Calculated properties

(210)-oriented SrGaAlTe₄ surface (space group P4/nbm, No. 125), top layer Te, then Te, Te, SrGaAl and Te / r2SCAN+rVV10 / filled surface-state position with respect to the VB maximum 0.78 eV / average surface stress (f_xx + f_yy)/2 (positive in tension) 0.2 N/m
(41-50)-oriented rhombohedral BaCN₂ surface, top layer N, then BaC (out of BaCN), half a plane of N, Ba, C, N (out of BaCN), BaC and N / DFT (r2SCAN) / filled surface-state position with respect to the VB maximum 0.15 eV / average surface stress (f_xx + f_yy)/2 (positive in tension) 0.3 N/m
(01-12)-oriented huntite-type NdFe₃(BO₃)₄ surface, top layer half a plane of O, then FeB, half a plane of O and O / r2SCAN+U (remark: 4f levels left out) / filled surface-state position with respect to the VB maximum 0.44 eV / offset of the empty surface band minimum below the bulk CBM 0.40 eV / average surface stress (f_xx + f_yy)/2 (positive in tension) 1.7 N/m
(001)-oriented Ba₂Ga₂SiO₇ surface (space group P2₁, No. 4), top layer BaO, then GaO / DFT (r2SCAN) / filled surface-state position with respect to the VB maximum 0.50 eV / offset of the empty surface band minimum below the bulk CBM 0.16 eV / average surface stress (f_xx + f_yy)/2 (positive in tension) 0.1 N/m